Computed values

At the r2SCAN+U+rVV10 fit to orders level, VCrO4 (Cc) shows a magnon bandwidth from energy mapping of 32 meV, a paramagnetic Curie temperature θp by total-energy mapping of magnetic orders of 103 K and a spin-wave stiffness constant from a fit to the energies of magnetic configurations of 45 meV Å².